We ran r2SCAN+rVV10 on CsKSnTeSe2 (P-1) and found that its closest Sn–Se contact distance is 2.48 Å, its closest Sn–Te contact distance is 2.81 Å, its closest K–Se contact distance is 3.28 Å and its closest Cs–Se contact distance is 3.58 Å.

When Au4Pt (No. 87) is calculated with r²SCAN, the shortest Au–Au bond length is 2.87 Å and the closest Pt–Au contact distance is 2.88 Å.

When Pd8GeSb2 (C2/m) is calculated with r²SCAN, the closest Pd–Ge contact distance is 2.52 Å and the closest Pd–Sb contact distance is 2.62 Å.

When USe2I2 (No. 2) is calculated with r2SCAN+rVV10, the shortest Se–Se bond length is 2.33 Å, the closest U–Se contact distance is 2.90 Å and the closest U–I contact distance is 3.10 Å.

When Ta2OCl8 (No. 12) is calculated with r2SCAN+rVV10, the closest Ta–O contact distance is 1.90 Å and the closest Ta–Cl contact distance is 2.26 Å.

When Au2NaRb3P2 (No. 6) is calculated with r2SCAN+rVV10, the closest Au–P contact distance is 2.40 Å, the closest Na–P contact distance is 3.04 Å, the closest Rb–P contact distance is 3.31 Å and the closest Rb–Na contact distance is 3.43 Å.

When C10H6O6 (No. 15) is calculated with r2SCAN+rVV10, the closest H–O contact distance is 1.01 Å, the closest C–H contact distance is 1.08 Å, the closest C–O contact distance is 1.24 Å and the shortest C–C bond length is 1.35 Å.

When AlPd9Ta2 (No. 123) is calculated with r²SCAN, the closest Ta–Pd contact distance is 2.70 Å, the shortest Pd–Pd bond length is 2.75 Å and the closest Pd–Al contact distance is 2.77 Å.

We ran r²SCAN on CdNaGe (No. 44) and found that its shortest Ge–Ge bond length is 2.65 Å, its closest Cd–Ge contact distance is 2.74 Å, its closest Na–Cd contact distance is 3.14 Å and its closest Na–Ge contact distance is 3.17 Å.

When SrCu2GeP (I4mm) is calculated with r²SCAN, the closest Cu–P contact distance is 2.43 Å, the closest Cu–Ge contact distance is 2.46 Å and the closest Sr–P contact distance is 3.18 Å.

When GaKTe2 (No. 15) is calculated with r2SCAN+rVV10, the closest Ga–Te contact distance is 2.61 Å and the closest K–Te contact distance is 3.47 Å.

We ran r²SCAN on Sn3Pd7 (No. 12) and found that its closest Pd–Sn contact distance is 2.67 Å.

When InPd6Ba2B (No. 166) is calculated with r²SCAN, the closest Pd–B contact distance is 2.13 Å, the closest Pd–In contact distance is 2.75 Å and the closest Ba–Pd contact distance is 3.18 Å.

When Au15Pt (No. 187) is calculated with r²SCAN, the shortest Au–Au bond length is 2.86 Å and the closest Pt–Au contact distance is 2.88 Å.

When TiZr2HfN (No. 123) is calculated with r²SCAN, the closest Ti–N contact distance is 2.06 Å, the closest Zr–N contact distance is 2.30 Å and the closest Hf–Zr contact distance is 3.09 Å.

We ran r2SCAN+U+rVV10 on TiAl2I2Br6 (No. 12) and found that its closest Al–Br contact distance is 2.27 Å, its closest Al–I contact distance is 2.55 Å and its closest Ti–Br contact distance is 2.73 Å.

When Ga4Ag5Sr2 (No. 69) is calculated with r²SCAN, the closest Ag–Ga contact distance is 2.57 Å and the closest Sr–Ga contact distance is 3.34 Å.

We ran r²SCAN on diiron triselenide (No. 12) and found that its closest Fe–Se contact distance is 2.41 Å.

We ran r2SCAN+rVV10 on K4HI2Cl (No. 10) and found that its closest K–H contact distance is 3.05 Å, its closest K–Cl contact distance is 3.14 Å and its closest K–I contact distance is 3.41 Å.

When NiCuGaAl (F-43m) is calculated with r²SCAN, the closest Cu–Ga contact distance is 2.52 Å, the closest Ni–Al contact distance is 2.52 Å and the closest Ni–Ga contact distance is 2.52 Å.

We ran r²SCAN on Zn2Au4MgSc (No. 166) and found that its closest Mg–Au contact distance is 2.75 Å, its closest Au–Zn contact distance is 2.78 Å and its closest Sc–Au contact distance is 2.82 Å.

When Cu3Nb4 (No. 191) is calculated with r²SCAN, the shortest Nb–Nb bond length is 2.41 Å and the shortest Cu–Cu bond length is 2.47 Å.

We ran r²SCAN on La3CuAu3 (Imm2) and found that its closest Cu–Au contact distance is 2.52 Å, its shortest Au–Au bond length is 2.94 Å, its closest La–Cu contact distance is 2.98 Å and its closest La–Au contact distance is 3.09 Å.

We ran r2SCAN+U on W8LaO24 (No. 139) and found that its closest W–O contact distance is 1.89 Å and its closest La–O contact distance is 2.63 Å.